Calculated properties

| Formula | Space group | System | Method | Remark | Average electron effective mass [m0] |
|---|---|---|---|---|---|
| Ge4SSe3 | Pm | - | LDA | - | 0.24 |
| CsAu3S2 (cesium gold sulfide) | P-3m1 | - | PBE | - | 0.42 |
| ZrSiO4 | F-43m | - | LDA | - | 0.63 |
| HfTi2SiO8 | C2/m | - | mBJ | doubtful | 1.58 |
| α-Cs3Sb2Cl9 | P321 | -2.25% biaxial strain in the (11-20) plane | GLLB-SC | - | 1.10 |
| LaAlO3 (lanthanum aluminum oxide) | Imma | -2% biaxial strain in the (001) plane | PBE+D3 | - | 0.66 |
| BeZnSTe | Cm | +0.8% biaxial strain in the (001) plane | r2SCAN | - | 0.45 |
| Na2KTlF6 | Fm-3m | - | PBEsol | - | 0.66 |
| NaAgBr2 | P4/mmm | - | BLYP | - | 0.25 |
| PbGe2SiO8 | P2 | - | PBEsol | - | 0.16 |
| GaAlP2 (gallium aluminum phosphide) | P3m1 | +1.6% uniaxial strain along [0001], other dimensions held | r2SCAN | - | 0.28 |
| WMoS4 (tungsten molybdenum sulfide) | C2/m | - | PBE+D3(BJ) | doubtful | 0.57 |
| Se | P3121 | - | r2SCAN+rVV10 | doubtful: it relaxed to a cell whose proportions differ from the given one's by over 8% | 0.20 |
| Al2InGaO6 (aluminum indium gallium oxide) | P-6m2 | on the lattice of Sc2InGaO6 | PBEsol | - | 0.20 |
| galaxite (MnAl2O4) | - | - | r2SCAN | - | 0.38 |
| AuBiCl4 (gold bismuth chloride) | C2/m | - | PBEsol | - | 0.69 |